DFT results

When the ligand transfer O* + Hacac → O-H* + acac*, which hands acac to a top Mo atom (originally bonded to 6 O) on unmodified α-MoO3(010) surface (periodic surface cell, 1.29 nm² in area) is calculated with r²SCAN+rVV10 (remark: the slab may be too thin), the zero-point energy correction to the activation barrier, relative to the adsorbed state is -0.08 eV, the ΔZPE‡ (separated reactants → TS) is -0.07 eV, the ZPE contribution to the adsorption energy of the unreacted adsorbed state is 0 eV and the ΔZPE of reaction (separated reactants → product) is 0.00 eV.

We ran a mean-field microkinetic model on rev-vdW-DF2 (worse than guessing on published processes) on thermal molybdenum ALD on Mo(110) with (EtC6H5)2Mo pulsed first and N2O second (doses: 10 Pa for 2 s then 100 Pa for 10 s, with 5 s purges, PhEt: ethylbenzene) (remark: this model missed its lab check; the model has no sink for the precursor's carbon, so any that stays limits growth; saturation is unsure, as dense layers rebuild the surface; self-limited growth) and found that its net Mo atom uptake per ALD cycle at 400 °C is 1.1 atoms/nm².